Computed values

TiSn3S6Se2 (C2), at 0.5 GPa
functional: DFT-LDA
volume: 22.0 Å³/atom